Formula, Space group, Theory, Average volume per atom [Å³ per atom]
rhombohedral Pt5Ag3, R-3m, r2SCAN, 15.8